Within HSE06//r2SCAN+rVV10, the reaction OH(surface) + HF(g) → F(surface) + H2O(g) on wurtzite ZnO(0001), hydroxylated at 5.6 bridging OH per nm², with F substituted for 3.7 OH per nm² (1.08 nm² surface cell) (remark: not checked against measurements; the polar slab has an unscreened field) is found to have an average reaction energy from zero to this coverage of -0.46 eV and a mean reaction energy between 1.9 nm⁻² and this coverage of -0.39 eV.
the Al-terminated Al3Ti(110) slab with Cl substituted at one Al site 4.0 Å below the surface was studied in RPBE on rescaled rev-vdW-DF2 geometries (remark: the same calculation in rev-vdW-DF2 missed its lab check on pure metals), where its substitution energy ΔE_sub (Cl source: HCl gas minus 0.5 H2, Al sink: solid Al) equals 2.16 eV.
One H2 molecule in glassy Ga2O3 was studied in transition-state theory on r2SCAN+rVV10 (remark: not checked against measurements; a learned potential made the glass; for the intact gas, which may also react with the glass; uncertain by an order of magnitude or more; a real film may be far more permeable), where its log₁₀[P/(mol m⁻¹ s⁻¹ Pa⁻¹)] for the dilute gas at 25 °C, 5-cell median equals -46.1, its log₁₀[P/(mol m⁻¹ s⁻¹ Pa⁻¹)] for the dilute gas at 200 °C, 5-cell median equals -34.1 and its log₁₀[P/(mol m⁻¹ s⁻¹ Pa⁻¹)] for the dilute gas at 400 °C, 5-cell median equals -28.0.
interstitial H in a non-crystalline In-Ga-Zn mixed oxide (In:Ga:Zn = 1:4:1 by moles of metal) (sample #3 (174 atoms), Fermi level at the CBM, relative to ½H2) was studied in DD-PBE0 (remark: a learned potential made the glass; not checked against measurements), where its formation energy at the most stable site in charge state +1 equals 0.12 eV and its E_form at the most stable site (q = -1, hydride only for q = -1) equals -0.35 eV.